First-principles data

corundum (Al2O3), C-for-Al substitution next to interstitial O, charge +1, atom: Al with 5 O at 1.81 to 1.94 Å, 3.8 Å from the defect | HSE06 ΔSCF on r2SCAN geometries (remark: such values missed their lab check, which had only other elements) | Al 2p binding energy shift with respect to the pristine bulk 0.82 eV